Computed values

crystal & case & theory & remark & shortest O-O bond distance [Å] & largest bond length d(O–O) [Å] & height along the surface normal, measured from the adsorbate-free slab's topmost heavy atom [Å] \\
\hline
α-cristobalite SiO$_{2}$(101) surface with 4.9 single silanol groups per nm² & O atom (in C2H6InO3; bonded to 2 O) of the adsorbed product of the step O-InMe2* + O3 → O-InMe(OOOMe)* (earlier: InMe3 binds at O-H and loses Me as CH4), surface coverage 0.61 nm⁻² & r2SCAN+rVV10 & the product may have lower forms & 1.43 & 1.47 & 2.8 \\